Calculated properties

At the r2SCAN level, C1 Cu1 Ru1 Y2 (space group P4/mmm) shows a formation energy of -0.3 eV per atom. At the r2SCAN+rVV10 level, Y5Sb4P (space group I4/mmm) shows a formation energy of -1.5 eV per atom. At the r2SCAN+U level, Mg1 Np1 O6 Th1 (space group P-31c) shows a formation energy of -3.3 eV per atom. According to r2SCAN+rVV10, C4 N4 S3 (space group Pbcn) has a formation energy of 0.5 eV per atom.